Simulation summary

[r²SCAN] ditantalum nitride in P3̄1m, no. 162, point defect Bi_Ta, chemical potentials bounded by the elemental phases or spontaneous vacancy formation, competing compounds not considered (remark: not checked against measurements): Bi impurity formation energy in the Ta-rich limit, referenced to bulk Bi = 5.67 eV, Bi impurity formation energy in the N-rich limit, referenced to bulk Bi = 4.13 eV
[optB86b-vdW on r²SCAN geometries] Ta₅N₆ in P6₃/mcm, no. 193, point defect Siᵢ (remark: not checked against measurements): Si defect formation energy (reference: elemental bulk Si) = 2.60 eV
[PBEsol on r²SCAN geometries] tantalum disilicide in P6₂22, no. 180, point defect Sn_Ta (remark: not checked against measurements): defect formation energy of dissolved Sn, chemical potentials fixed by bulk Sn and bulk Ta = 5.34 eV
[RPBE on rescaled r²SCAN geometries] titanium in P6₃/mmc, no. 194, Cl–vacancy complex, Cl neighboring 5 Ti, incl. vacancy formation, μ_Cl from Cl₂(g) (remark: not checked against measurements): solution energy without ZPE correction = 0.92 eV, ZPE-corrected solution energy (ZPE from r2SCAN) = 0.95 eV
[r²SCAN] Al₃Ni₂ in P3̄m1, no. 164, point defect Nb_Al, lowest-energy inequivalent site, rich limits bounded by the elemental phases or spontaneous vacancy formation, competing compounds not considered (remark: not checked against measurements): Nb impurity formation energy in the Ni-rich limit, referenced to bulk Nb = 0.63 eV, Nb impurity formation energy in the Al-rich limit, referenced to bulk Nb = 1.69 eV
[r²SCAN] amorphous Si₃N₄ with one added W atom, charge state 0, averaged over the lowest-energy site in each cell (remark: not checked against measurements; a learned potential made the glass; the guest binds to a flaw of the glass in some cells; the glass settled further in some cells): formation energy in the W-rich limit (bulk W reference) = 3.25 eV, formation energy with μ_W set to the energy of an isolated W atom = -4.67 eV
[PBEsol on rescaled r²SCAN geometries] copper in Fm3̄m, no. 225, Br–vacancy complex, bromine uptake from HBr with H₂ evolution, at a site bordered by 12 Cu, counting the cost of creating the vacancy (remark: not checked against measurements): solution energy without ZPE correction = 2.50 eV, ZPE-corrected solution energy (ZPE from r2SCAN) = 2.49 eV
[r²SCAN] ScAl in Pm-3m, Li on Sc's site (remark: not checked against measurements): defect formation energy of dissolved Li, chemical potentials fixed by bulk Li and bulk Sc = 0.56 eV
[r²SCAN+rVV10 on r²SCAN geometries] single Pt impurity atom in fluorosilicate glass (FSG) (SiOF) with 7% F, defect charge -1, EF at mid-gap, mean over cells (lowest-energy site in each) (remark: not checked against measurements; the glass is a bond-switching model): formation energy in the Pt-rich limit (bulk Pt reference) = 5.42 eV, formation energy with μ_Pt set to the energy of an isolated Pt atom = -0.69 eV
[PBEsol on r²SCAN geometries] an extra Ir atom in amorphous Y2Si2O7, charge +2, Fermi level at mid-gap, mean over cells' lowest sites (remark: not checked against measurements; a learned potential made the glass; the glass settled further in some cells): formation energy in the Ir-rich limit (bulk Ir reference) = 4.36 eV, formation energy with μ_Ir set to the energy of an isolated Ir atom = -4.01 eV
[r²SCAN] nickel disilicide in Fm3̄m, no. 225, point defect Cd_Ni, chemical potentials bounded by the elemental phases or spontaneous vacancy formation, competing compounds not considered (remark: not checked against measurements): Cd impurity formation energy in the Ni-rich limit, referenced to bulk Cd = 4.70 eV, Cd impurity formation energy in the Si-rich limit, referenced to bulk Cd = 4.36 eV
[optB86b-vdW on r²SCAN geometries] molybdenum disilicide in I4/mmm, no. 139, point defect Cd_Si, chemical potentials bounded by the elemental phases or spontaneous vacancy formation, competing compounds not considered (remark: not checked against measurements; may not be converged with the cell's size): Cd impurity formation energy in the Mo-rich limit, referenced to bulk Cd = 1.82 eV, Cd impurity formation energy in the Si-rich limit, referenced to bulk Cd = 2.51 eV
[r²SCAN] tantalum nitride in P6̄2m, no. 189, point defect Cdᵢ (remark: not checked against measurements; may not be converged with the cell's size; it pushes an atom of N off its site): Cd defect formation energy (reference: elemental bulk Cd) = 11.75 eV
[PBEsol on r²SCAN geometries] an extra Au atom in organosilicate glass (SiCOH) with one methyl group to each Si, charge 0, mean over cells' lowest sites (remark: not checked against measurements; the glass is a bond-switching model): formation energy in the Au-rich limit (bulk Au reference) = 3.00 eV, formation energy with μ_Au set to the energy of an isolated Au atom = -0.74 eV
[r²SCAN+rVV10 on r²SCAN geometries] Au_i in a-SiN:H ([H] = 20 at.%), defect charge +1, EF at mid-gap, mean over cells (lowest-energy site in each) (remark: not checked against measurements; the glass is a bond-switching model; the guest binds to a flaw of the glass in some cells): formation energy in the Au-rich limit (bulk Au reference) = 1.43 eV, formation energy with μ_Au set to the energy of an isolated Au atom = -2.38 eV
[DD-PBE0 on r²SCAN geometries] amorphous In₂O₃ with one added Sn atom, defect charge +4, EF at mid-gap, mean over cells (lowest-energy site in each) (remark: not checked against measurements; a learned potential made the glass): formation energy with μ_Sn set to the energy of an isolated Sn atom = -8.17 eV